We ran r2SCAN ΔSCF on r2SCAN+rVV10 geometries on a C atom (bonded to 3 H and Si; C-Si 1.83 Å; one of 2 alike) of intact adsorbed SiMe3Cl on pristine β-Si3N4(10-10) (surface coverage 0.76 nm⁻²) (remark: not checked against measurements; at best metastable, as a reacted form is lower) and found that its core-level shift (CLS) of C 1s relative to the C atom with 3 H and one Si as nearest neighbors in the free Me3SiCl molecule is -0.02 eV, its initial-state part of the C 1s shift relative to C bonded to 3 H and Si in gaseous SiMe3Cl is 1.07 eV and its screening part of the carbon 1s chemical shift, ref. C bound to 3 H and Si in gaseous TMCS is -1.09 eV. We ran r2SCAN ΔSCF on r2SCAN+rVV10 geometries on a C atom (in C9H17N2Zr; bonded to H, 2 C and Zr; one of 5 alike) of the adsorbed product of the step Si-H* + ZrCp(NMe2)3 → Si-Zr(C5H5)(NMe2)2* + HNMe2 on H:Si0.5Ge0.5(100)-(2×1) with both atoms of every dimer singly H-terminated (surface coverage 0.82 nm⁻²) (remark: not checked against measurements; one random arrangement of the alloy; the product may have lower forms) and found that its C 1s core-level shift (CLS) vs. C bonded to H, 2 C and Zr in gas-phase ZrCp(NMe2)3 is -0.20 eV, its initial-state part of the C 1s shift (relative to C bonded to H, 2 C and Zr in gaseous ZrCp(NMe2)3) is 1.00 eV and its final-state (screening) part of the C 1s shift (relative to C bonded to H, 2 C and Zr in gaseous ZrCp(NMe2)3) is -1.20 eV. When a C atom (in a molecule with no bond to the surface; bonded to 3 H and Si; C-Si 1.90 Å) of intact adsorbed SiMe4 on clean surface of InGaZnO4 in the amorphous phase (surface coverage 0.86 nm⁻²) is calculated with PBEsol ΔSCF on r2SCAN+rVV10 geometries (remark: not checked against measurements; one small patch, and a learned potential made the glass), the core-level C 1s binding-energy shift (relative to C bonded to 3 H and Si in gaseous SiMe4) is 0.39 eV. When a C atom (bonded to N and 3 C; one of 2 alike) of intact adsorbed SiH2(NHtBu)2 on dehydrated a-SiO2 surface carrying free OH groups (1.4 per nm²) alongside strained, exposed Si atoms (surface coverage 0.69 nm⁻²) is calculated with r2SCAN ΔSCF on r2SCAN+rVV10 geometries (remark: not checked against measurements; one small patch, and a learned potential made the glass; the surface is metastable, as it has a lower form), the core-level C 1s binding-energy shift (relative to C bonded to N and 3 C in gaseous SiH2(NHtBu)2) is 1.02 eV, the initial-state part of the C 1s shift (relative to C bonded to N and 3 C in gaseous SiH2(NHtBu)2) is 1.61 eV and the final-state (screening) part of the C 1s shift (relative to C bonded to N and 3 C in gaseous SiH2(NHtBu)2) is -0.59 eV. When a C atom (in C5H13InNO; bonded to 2 H and 2 C) of the adsorbed product of the step O-InMe(dmp)* + H2O → O-In(OH)(dmp)* + CH4 (earlier: InMe2(dmp) binds at O-H and loses Me as CH4; dmp = 3-dimethylaminopropyl) on hydroxylated w-ZnO(0001) with a bridging OH coverage of 5.6 nm⁻² (surface coverage 0.92 nm⁻²) is calculated with HSE06 ΔSCF on r2SCAN+rVV10 geometries (remark: not checked against measurements; the slab has an unscreened polarization field; the product may have lower forms), the core-level C 1s binding-energy shift (relative to C bonded to 2 H and 2 C in gaseous InMe2(dmp)) is -1.65 eV. We ran r2SCAN ΔSCF on r2SCAN+rVV10 geometries on a C atom (bonded to 2 H, O and C; C-O 1.47 Å, C-C 1.51 Å; one of 2 alike) of intact adsorbed Si(OEt)4 on p(2×1)-O/Mo(110) (0.5 ML, threefold hollow) (surface coverage 0.89 nm⁻²) (remark: not checked against measurements; at best metastable, as a reacted form is lower) and found that its core-level C 1s binding-energy shift (relative to C bonded to 2 H, O and C in gaseous Si(OEt)4, after adding the adsorbate-free surface's work function) is -0.46 eV, its initial-state part of the C 1s shift (relative to C bonded to 2 H, O and C in gaseous Si(OEt)4, after adding the adsorbate-free surface's work function) is 1.75 eV and its final-state (screening) part of the C 1s shift (relative to C bonded to 2 H, O and C in gaseous Si(OEt)4, after adding the adsorbate-free surface's work function) is -2.21 eV. When a C atom (in CH3Cl2Si; bonded to 3 H and Si) of reacted SiMeCl3 (split into CH3Cl2Si (on O and Zr) and Cl (on Zr)) on clean monoclinic ZrO2(-111) surface (surface coverage 0.75 nm⁻²) is calculated with PBEsol ΔSCF on r2SCAN+rVV10 geometries (remark: not checked against measurements; other products may be lower), the core-level C 1s binding-energy shift (relative to C bonded to 3 H and Si in gaseous SiMeCl3) is -0.94 eV. We ran HSE06 ΔSCF on r2SCAN+rVV10 geometries on a C atom (bonded to 3 C and Ru; one of 2 alike) of intact adsorbed Ru(EtCp)2 on fluorine-terminated m-HfO2(001) with a bridging F density of 7.6 nm⁻² (surface coverage 0.95 nm⁻²) (remark: not checked against measurements; one of several forms of this termination; the surface is metastable, as it has a lower form) and found that its core-level C 1s binding-energy shift (relative to C bonded to 3 C and Ru in gaseous Ru(EtCp)2) is 0.06 eV. When a C atom (in a molecule with no bond to the surface; bonded to 3 H and Pt; one of 3 alike) of intact adsorbed Pt(MeCp)Me3 on hydroxylated α-Al2O3(0001) (15.3 bridging OH/nm²) (surface coverage 0.73 nm⁻²) is calculated with r2SCAN ΔSCF on r2SCAN+rVV10 geometries (remark: not checked against measurements), the core-level C 1s binding-energy shift (relative to C bonded to 3 H and Pt in gaseous Pt(MeCp)Me3) is -0.66 eV, the initial-state part of the C 1s shift (relative to C bonded to 3 H and Pt in gaseous Pt(MeCp)Me3) is -0.05 eV and the final-state (screening) part of the C 1s shift (relative to C bonded to 3 H and Pt in gaseous Pt(MeCp)Me3) is -0.61 eV. We ran r2SCAN ΔSCF on HSE06 geometries on a C atom (bonded to 1 H at 1.09 Å and 3 Si at 1.86 Å; bonded to the added H; 2.2 Å into the 4H-SiC from the interface) at a Si vacancy with added 2 H (charge -2; 2.2 Å into the 4H-SiC from the interface) in a stack of SiO2 on a 4H-SiC(11-20) substrate (remark: atoms' shifts narrowly missed their lab check; one small model of the interface) and found that its change in the same atom's C 1s binding energy on introducing the defect is -1.14 eV. When a C atom (in C12H29N3Ta; bonded to 2 H, N and C; one of 4 alike) of reacted Ta(NtBu)(NEt2)3 (split into C12H29N3Ta (on Si) and C4H10N (on Si)) on bare Si(100), with buckled dimers (p(2×2)) (coverage 0.42 per nm²) is calculated with PBEsol ΔSCF on r2SCAN+rVV10 geometries (remark: not checked against measurements; other products may be lower), the core-level C 1s binding-energy shift (relative to C bonded to 2 H, N and C in gaseous Ta(NtBu)(NEt2)3, a mean over 6 such atoms) is 0.51 eV. We ran r2SCAN ΔSCF on r2SCAN+rVV10 geometries on a C atom (bonded to 2 C and N) of intact adsorbed aniline on TiO2(001) (anatase, hydroxylated, terminal OH at 4.7 nm⁻²) (surface coverage 0.78 nm⁻²) (remark: not checked against measurements; the real surface's full reconstruction is left out) and found that its ΔBE(C 1s) vs. C bonded to N and 2 C in C6H5NH2(g) is -0.03 eV, its initial-state part of the C 1s shift (relative to C bonded to N and 2 C in gaseous aniline) is 1.22 eV and its final-state (screening) part of the C 1s shift (relative to C bonded to N and 2 C in gaseous aniline) is -1.25 eV. When a C atom (bonded to 3 H and C; one of 6 alike) of intact adsorbed SiH2(NHtBu)2 on clean (001)-oriented C54 TiSi2 surface (surface coverage 0.64 nm⁻²) is calculated with r2SCAN ΔSCF on r2SCAN+rVV10 geometries (remark: not checked against measurements; the thin slab distorts; the surface is metastable, as it has a lower form; at best metastable, as a reacted form is lower; the hole is probably overscreened in this small cell), the core-level C 1s binding-energy shift (relative to C bonded to 3 H and C in gaseous SiH2(NHtBu)2, after adding the adsorbate-free surface's work function) is -0.95 eV and the final-state (screening) part of the C 1s shift (relative to C bonded to 3 H and C in gaseous SiH2(NHtBu)2, after adding the adsorbate-free surface's work function) is -1.75 eV. When a C atom (bonded to 3 H and C, and to Ru of the surface) of intact adsorbed Hf(MeCp)2Me(OMe) on clean Ru(0001) surface (surface coverage 0.63 nm⁻²) is calculated with r2SCAN ΔSCF on r2SCAN+rVV10 geometries (remark: not checked against measurements; partly dissociated, with a bond stretched by over 18%; at best metastable, as a reacted form is lower), the core-level C 1s binding-energy shift (relative to C bonded to 3 H and C in gaseous Hf(MeCp)2Me(OMe), 1.50 Å from its heavy neighbour, after adding the adsorbate-free surface's work function) is -1.09 eV, the initial-state part of the C 1s shift (relative to C bonded to 3 H and C in gaseous Hf(MeCp)2Me(OMe), 1.50 Å from its heavy neighbour, after adding the adsorbate-free surface's work function) is 1.67 eV and the final-state (screening) part of the C 1s shift (relative to C bonded to 3 H and C in gaseous Hf(MeCp)2Me(OMe), 1.50 Å from its heavy neighbour, after adding the adsorbate-free surface's work function) is -2.76 eV. We ran RPBE ΔSCF on r2SCAN+rVV10 geometries on a C atom (in C8H13Pt; bonded to H, 2 C and Pt, and to Ta of the surface) of reacted Pt(MeCp)Me3 (split into C8H13Pt (on Ta) and CH3 (on Ta)) on clean Ta(110) surface (surface coverage 0.81 nm⁻²) (remark: not checked against measurements; other products may be lower) and found that its core-level C 1s binding-energy shift (relative to C bonded to H, 2 C and Pt in gaseous Pt(MeCp)Me3, a mean over 2 such atoms, after adding the adsorbate-free surface's work function) is -1.14 eV.